Calculations on Mn2GeSe4 (101) in I-42m, tetragonal (15.2 Å thick layer) with r²SCAN (remark: not the ground state) yield a largest atomic spin magnetic moment of 4.430 μB.
Calculations on the (100) surface of Cs2NiBr5 in I4mm (18.8 Å film) with HSE (remark: doubtful: it includes the strain energy of another functional's geometry) yield a surface energy γ of 0.1 J m-2.
Calculations on MgHgZn2TeSe3 in P1, triclinic with PET-MAD-S 1.6+D3(BJ) (machine-learned potential) yield a volume per atom of 26 Å3/atom.
Calculations on Ca2LaCu4Ga2 in C2/m with r²SCAN yield a density of states within about 0.4 eV of the Fermi energy of 0.545 states/eV per atom.
With HSE, we obtain for a platinum-for-ruthenium substitution in BaLaRu2Ge2 in P4mm, tetragonal (1 of 8 replaced) a substitution energy E_sub of -0.7 eV.
With r²SCAN, we obtain for Al substituting for Zn (site 1 of 3) in MgZnSSe in Cm (1 in 9) (remark: doubtful) a substitution energy E_sub of 1.2 eV.
With r²SCAN, we obtain for an arsenic-for-molybdenum substitution in A15 Mo3Al in Pm-3n, cubic (1 of 24 replaced) a lattice parameter a of 4.952 Å, an average nearest-neighbor distance at the 14-coordinate dopant site of 2.897 Å and a relative change in mean atomic volume of 0.361 %.
With GGA-PBEsol, we obtain for Y5InTe4 (001) in I4/m, tetragonal (9.1 Å thick layer) a vacuum work function of 3.3 eV.